Calculated properties

- InGa3Se3S in P3m1, Sn substituting for In, under +2% of biaxial strain in the (0001) plane (on the ordered crystal's own axes), 1 in 4: r2SCAN+rVV10 (remark: doubtful: it includes the strain energy of another functional's geometry) substitution energy 1.5 eV
- Zr3Se4S2, sheet: DFT-PBEsol ionization potential 5.8 eV
- tungsten digermanide in I4/mmm, (100)-oriented surface, 10.0 Å thick film: DFT-PBE mean distance to the nearest neighbour 2.665 Å, distance between the film's outermost nuclei 8.494 Å, shortest distance between two atoms 2.587 Å
- zinc metagermanate ilmenite, (11-20)-oriented surface, 5.0 Å thick film: DFT-PBE ionization potential 7.1 eV